At the DFT (LDA) level, MnFeNi4Cu2N2 (I4/mmm) (remark: not the ground state) shows a net magnetic moment μ of 0.6 μB per atom.
According to MS-B86bl, hexagonal VHfS4 (vanadium hafnium sulfide) (P-6m2, hexagonal) (at the lattice parameters of WHfS4) has a net magnetic moment μ of 0.2 μB per atom.